Computed values

Au2CuInSn4 (#10), +2.25% uniaxial strain along [100]
functional: DFT (PBEsol)
volume per atom: 23.1 Å3/atom

Mg2CdZnO4 (P3m1)
functional: DFT-LDA
frequency of the lowest Γ-point optical mode (negative values denote imaginary frequencies): 54.12 1/cm

TaCrN2 (#156)
functional: PET-OMat-S (machine-learned potential)
volume per atom: 12.0 Å3/atom

SnWO5 (#107)
functional: DFT-LDA
calculated direct band gap: 1.995 eV